Computed values

HSE06 on r2SCAN geometries predicts that a Zn atom (bonded to 4 O; 2.98 Å from the defect) at an O vacancy holding one H (charge +1; as H on metal; the missing O was bonded to 1 In, 1 Ga and 1 Zn; nearest metals Zn at 1.8 Å, In at 2.0 Å, Ga at 2.8 Å, Zn at 3.0 Å and Zn at 3.3 Å) in low-density amorphous InGaZnO4 (5.24 g/cm³) (remark: such values missed their lab check; a learned potential made the glass; the structure isn't a minimum in HSE06) has a quadrupole coupling C_Q of ⁶⁷Zn of -19.6 MHz.